First-principles data

crystal; space group; system; functional; result
tetragonal HfZrSi2O8; I-4m2, #119; under uniaxial strain of +2.4% in the [100] direction, other dimensions fixed; PBE; "lowest zone-center optical phonon frequency (negative if imaginary) 155.4 cm⁻¹; average electronic part of the relative permittivity 4.049; mean long-wavelength refractive index 2.012"
CdZn4Se5; I-4m2; -3% biaxial strain in the (100) plane; Stillinger-Weber (force field); "strain energy 15.33 meV atom⁻¹; mean in-plane stress σ_∥ (positive = tensile) -3.522 GPa"
hexagonal WPI; P-6m2, #187; at a pressure of 2 GPa; LDA; calculated bandgap 0.00 eV
WHf2ReS5Se3; Pm; -; r²SCAN+D3(BJ); electronic density of states near the Fermi level (within about 0.4 eV) 0.345 states/eV per atom
orthorhombic TaNbW2O8; Cmm2, #35; -; r2SCAN; longest center-to-vertex distance in the O coordination polyhedron 2.132 Å
orthorhombic Na3VO4 (sodium orthovanadate); Pmn21, #31; -; r2SCAN; max. atomic spin moment m_s 0.000 μB
ZrSe2 (zirconium diselenide); -; two-dimensional structure; rSCAN; ionisation energy 5.83 eV
rhombohedral Hf2CN; R-3m, #166; -3% (0001) biaxial strain, out-of-plane dimension fixed; PBEsol; "⟨d_NN⟩ 2.226 Å; minimum distance from N to its nearest neighbors 2.240 Å; longest center-to-vertex distance in the N coordination polyhedron 2.240 Å"
orthorhombic Sn2NTe; Pmm2, #25; -; LDA; E_f 0.23 eV/atom
orthorhombic ordered Ge0.75Si0.25O2; Cmmm, #65; under biaxial strain of +0.5% in the (100) plane; PBE; "hole effective mass m_h* harmonically averaged over directions 1.351 m_e; strain energy 0.726 meV atom⁻¹; mean in-plane stress σ_∥ (positive = tensile) 2.994 GPa"
SiO2; R32; -; PET-OMAD-S (machine-learned potential); lowest zone-center optical phonon frequency (negative if imaginary) 49.84 cm⁻¹
orthorhombic ordered In0.25Al0.75Sb; Pmm2, #25; -; LDA; electronic density of states near the Fermi level (within about 0.2 eV) 0.619 states/eV per atom
Na6MnO4; P63mc; -; PBEsol; net spin moment 0.45 μB/atom
rhombohedral GeSb2Te4 (GST124); R-3m, #166; under biaxial strain of +1% in the (0001) plane; PBEsol; "strain energy 1.256 meV atom⁻¹; mean in-plane stress σ_∥ (positive = tensile) 0.601 GPa"
monoclinic ZrTi2GeO8; P2, #3; under uniaxial strain of +3% in the [010] direction, other dimensions fixed; PET-OMat-S (machine-learned potential); "strain energy 8.558 meV atom⁻¹; tension-positive uniaxial stress 7.306 GPa"
trigonal Sc2InN3; P-3m1, #164; under biaxial strain of -2.4% in the (0001) plane; PBE; strain along the (0001) plane normal 1.201 %